DFT results

initially bare tetragonal SrTiO3(001), TiO2-ended, after replacing 14.9 O per nm² by S, simulation cell with a 1.21 nm² cross-section parallel to the surface / r²SCAN+rVV10 (remark: a rebuilt layer, which a real surface needn't reach; from a provisional projection) / ⟨ICOHP⟩_S–Sr for added S bonded to 2 Sr and 1 Ti -1.04 eV / mean S-Sr bond order ICOBI for added S bonded to 2 Sr and 1 Ti 0.17 / ⟨ICOHP⟩_S–Ti for added S bonded to 2 Sr and 1 Ti -4.99 eV / mean S–Ti BO from ICOBI for added S bound to 2 Sr and 1 Ti 1.24